Ba3SrAg4Se6 in Cm by HSE06 → distance from strontium to the closest atom in its first coordination shell 3.104 Å, longest center-to-vertex distance in the Sr coordination polyhedron 3.215 Å